DFT results

formula  space group  system  functional  result  experimental value
hexagonal HfTiPd4Al2  P-6m2  -  PBEsol+DMFT  long-time d-shell moment in the paramagnet (maximum over sites) 0.288 Bohr magnetons; maximum instantaneous local moment of a d shell 1.651 Bohr magnetons; quasiparticle mass renormalisation 1.122  -
orthorhombic TaW3N4  Amm2  -  vdW-DF-cx  calculated E_gap 0.00 eV  -
Mg3BN3  P4/mmm  +1.5% biaxial strain in the (001) plane  HSE06  a-axis length 3.127 Å; unit-cell edge length c 7.811 Å; theoretical density 2.735 g/cm³; mean nearest-neighbor separation 1.749 Å; distance from boron to the closest atom in its first coordination shell 1.339 Å; first-shell B bond distance (max.) 1.339 Å  Mg3BN3 (tetragonal, high-pressure phase): density 2.8 g/cm³ (calculated from lattice parameters)
triclinic Mg6SO3Se2  P1  -  evGW0@r2SCAN  calculated E_gap 3.78 eV  -